Task: estimate the r2SCAN on a learned potential's geometries result for an excess hydrogen atom in a-TaN (ensemble average over cells) (remark: a learned potential made the glass; too high, as those sites weren't relaxed in DFT).
Answer: median energy of its other sites above the most stable 1.36 eV

Q: What does r2SCAN on a learned potential's geometries give for an excess oxygen atom in a-Ta₄N (ensemble average over cells) (remark: a learned potential made the glass; too high, as those sites weren't relaxed in DFT)?
A: The median energy of its other sites above the most stable is 1.55 eV.

Q: What does r2SCAN on a learned potential's geometries give for an extra O atom in amorphous Ru37Ta37N26 (mean over cells) (remark: a learned potential made the glass; too high, as those sites weren't relaxed in DFT)?
A: The median energy of its other sites above the most stable is 2.12 eV.

Q: What does r2SCAN on a learned potential's geometries give for an extra O atom in amorphous W4N (mean over cells) (remark: a learned potential made the glass; too high, as those sites weren't relaxed in DFT)?
A: The median energy of its other sites above the most stable is 1.78 eV.